Crystal	Symmetry	Case	Theory	Average volume per atom [Å³ per atom]
La4MgOS6	P63mc	+1% uniaxial strain along [0001]	MACE-MPA-0 (machine-learned potential)	22.5
MnFeGe4	I422	-	PBEsol	14.0
GeSi3	Fmm2, No. 42	-	GFN1-xTB (tight binding)	23.7
Al4Se3S	Cm, No. 8	-	r²SCAN+D3(BJ)	24.1
molybdenum monocarbide	F-43m, No. 216	-	LDA	12.4
NaCl-type vanadium monohydride	-	-	PBEsol	7.4
Ba2HgCuO4	P4/mmm, No. 123	(100)-plane biaxial strain: +0.8%	PBEsol	18.2
BaScIr6Si4	P6/mmm, No. 191	-	PBEsol	16.4
2H-tin disulfide	-	pressure: 4.5 GPa	LDA	19.9
ScIn2AlO6	Cm, No. 8	-1% uniaxial strain parallel to [100]	MACE-MPA-0 (machine-learned potential)	13.0
Ba4SrZr5O15	Cmmm, No. 65	-	r²SCAN+rVV10	14.6
CuSnO2	P4mm	+4.5% uniaxial strain along [001]	PBE+D3(BJ)	15.6
La2MnNiO6	Fm-3m, No. 225	-	PET-OMat-S (machine-learned potential)	11.8
Ga4P2AsSb	R3m, No. 160	-	GFN1-xTB (tight binding)	24.3
Ga4Se3Te3	C2, No. 5	-	PET-OMAD-S (machine-learned potential)	27.6
GeSi2N4	Imma, No. 74	(001)-plane biaxial strain: +0.8%	GFN1-xTB (tight binding)	9.5